[DFT (r2SCAN)] LaMg₂Sn (P4/mmm, tetragonal) (remark: metallic, and in good metals electrons carry most of the heat): bulk/shear modulus ratio = 1.32, longitudinal wave speed cL = 4.49 km/s, transverse elastic wave velocity vt = 2.76 km/s, average sound velocity = 3.04 km/s, θD = 302 K, minimum phonon thermal conductivity = 0.62 W m-1 K-1
[r²SCAN+rVV10] AgCl₆Sr₂ (P2₁/c, monoclinic): volume per atom = 25.3 Å³/atom